crystal & case & theory & remark & result \\
\hline
perovskite cell of 8 CaTiO₃ units with 6 of its titanium atoms replaced by hafnium & single stress-free SQS cell, P1, axes a_pc ≤ b_pc ≤ c_pc & r2SCAN+rVV10 & not checked against measurements & lattice parameter along the a axis 3.926 Å; cell length b 3.936 Å; length of lattice vector c 3.961 Å; unit-cell volume per formula unit (V/Z) 61.17 Å3; average bond angle at the anions bridging octahedra 147.6 °; maximum deviation of the cell angles from 90° 1.8 ° \\
wurtzite GaN with 18.8% Zn on the cation sublattice compensated by V_N on 6.25% of N sites & fully relaxed Ga₃₉Zn₉N₄₅ supercell, one special quasi-random structure & r2SCAN+rVV10 & not checked against measurements & cell parameter a 3.209 Å; unit-cell dimension along the c axis 5.216 Å \\
wurtzite AlN with 25% Ca and 25% Si on the cation sublattice & fully relaxed Al₂₄Ca₁₂Si₁₂N₄₈ supercell, one special quasi-random structure & r²SCAN & not checked against measurements & cell parameter a 3.243 Å; unit-cell dimension along the c axis 5.085 Å \\
wurtzite GaN with Ca on 12.5% of the cation sites and Si on 12.5% of the cation sites & stress-free, one quasi-random Ga36Ca6Si6N48 cell & r2SCAN+rVV10 & not checked against measurements & cell parameter a 3.220 Å; unit-cell dimension along the c axis 5.203 Å \\
polar orthorhombic (Pca21) ZrO2 & (111) film at +1% biaxial strain & r2SCAN+rVV10 & not checked against measurements & cell parameter a 5.296 Å; b-axis length 5.080 Å; unit-cell dimension along the c axis 5.099 Å \\
GaN (wurtzite), Sc content 33.3% of cation sites & (0001)-oriented film at -2% biaxial strain, single Ga₃₂Sc₁₆N₄₈ special quasirandom structure & LDA & not checked against measurements & cell parameter a 3.204 Å; unit-cell dimension along the c axis 5.251 Å \\
Al₀.₈₃Sc₀.₁₇N (wurtzite), Lu content 12.5% of cation sites & fully relaxed Al₃₄Sc₈Lu₆N₄₈ supercell, one special quasi-random structure & LDA & not checked against measurements & cell parameter a 3.246 Å; unit-cell dimension along the c axis 4.966 Å \\
polar orthorhombic (Pca21) Hf₀.₅Zr₀.₅O₂ with Mg on 3.12% of the cation sites and compensating vacancies on 1.56% of the O sites & (111)-oriented film at -1% biaxial strain, single Zr₁₆Hf₁₅MgO₆₃ special quasirandom structure & PBEsol & not checked against measurements & cell parameter a 5.212 Å; b-axis length 5.024 Å; unit-cell dimension along the c axis 5.050 Å \\
rock salt AlN with Ga on 50% of the cation sites & stress-free, one quasi-random Al24Ga24N48 cell & r2SCAN+rVV10 & - & cell parameter a 4.127 Å \\
B-doped rocksalt Ga₀.₇₅Sc₀.₂₅N with 2.08% of the cation sites substituted & fully relaxed Ga₃₅Sc₁₂BN₄₈ supercell, one special quasi-random structure & LDA & not checked against measurements & cell parameter a 4.257 Å \\
wurtzite GaN with 8.33% Mg and 8.33% Si on the cation sublattice & (0001)-oriented film at 0% biaxial strain, single Ga₄₀Mg₄Si₄N₄₈ special quasirandom structure & r²SCAN & not checked against measurements & cell parameter a 3.176 Å; unit-cell dimension along the c axis 5.169 Å \\
wurtzite Zn0.67Mg0.33O with Li on 8.33% of the cation sites and compensating vacancies on 4.17% of the O sites & stress-free, one quasi-random Zn28Mg16Li4O46 cell & HSE06 & not checked against measurements & cell parameter a 3.268 Å; unit-cell dimension along the c axis 5.171 Å \\